SnGe4STe4 (R3m) by rev-vdW-DF2 (remark: doubtful) -> reciprocal of the direction-averaged inverse hole effective mass 0.187 mₑ
Si5GeN8 (Pm), -1.5% biaxial strain in the (001) plane by DFT-r2SCAN -> reciprocal of the direction-averaged inverse hole effective mass 1.156 mₑ, average in-plane stress (tensile positive) -7.400 GPa
Cu$_{2}$BaO$_{2}$ (I4$_{1}$/amd, #141) by DFT-r2SCAN -> reciprocal of the direction-averaged inverse hole effective mass 0.953 mₑ
Ge$_{3}$Si$_{7}$ (Imm2, #44), +3% (001) biaxial strain by DFT-r2SCAN (remark: doubtful: the gap is so narrow that the bands may be inverted) -> reciprocal of the direction-averaged inverse hole effective mass 0.163 mₑ
Zn2SSe (P3m1), -4.5% biaxial strain in the (0001) plane, other dimensions held by DFT-PBEsol -> reciprocal of the direction-averaged inverse hole effective mass 0.363 mₑ, ΔE vs. the undeformed cell 50.43 meV/atom, average in-plane stress (tensile positive) -9.238 GPa
AlInO$_{3}$ (R32, #155), -2.25% (11$\bar{2}$0) biaxial strain, out-of-plane dimension fixed by DFT-PBE (remark: doubtful) -> reciprocal of the direction-averaged inverse hole effective mass 1.264 mₑ
Mg$_{6}$S$_{3}$Se$_{2}$Te (Cm, #8) by DFT-PBEsol (remark: doubtful) -> reciprocal of the direction-averaged inverse hole effective mass 0.695 mₑ
MoSeTe, two-dimensional structure, biaxially strained in plane by +2.4% by GLLB-SC -> reciprocal of the direction-averaged inverse hole effective mass 0.565 mₑ
Sn3SiO8 (R-3), +3% uniaxial strain along [11-20] by DFT-r2SCAN (remark: doubtful) -> reciprocal of the direction-averaged inverse hole effective mass 2.093 mₑ
Al$_{3}$ScO$_{6}$ (R3, #146) by DFT-PBE (remark: doubtful) -> reciprocal of the direction-averaged inverse hole effective mass 1.039 mₑ
strontium magnesium tungstate (I4/m, #87), pressure: 20 GPa by mBJ (remark: doubtful) -> reciprocal of the direction-averaged inverse hole effective mass 2.259 mₑ
K2Na2H4SeS3 (Cm), +4.5% shear strain between [100] and [010] by DFT-PBE -> reciprocal of the direction-averaged inverse hole effective mass 1.073 mₑ, ΔE vs. the undeformed cell 1.465 meV/atom, shearing stress 0.405 GPa
cesium thallium trichloride (Fm$\bar{3}$m, #225) by DFT (LDA) -> reciprocal of the direction-averaged inverse hole effective mass 0.581 mₑ
Zr$_{2}$HfSiO$_{8}$ (Pmm2, #25) by r2SCAN+rVV10 -> reciprocal of the direction-averaged inverse hole effective mass 1.422 mₑ
lead tellurite (P2$_{1}$/m, #11), uniaxial strain ∥ [010]: +2% by DFT-PBEsol -> reciprocal of the direction-averaged inverse hole effective mass 1.307 mₑ
ordered In0.5Ga0.25Al0.25N (P3m1, trigonal), +1% (0001) biaxial strain, out-of-plane dimension fixed by DFT (LDA) -> reciprocal of the direction-averaged inverse hole effective mass 0.271 mₑ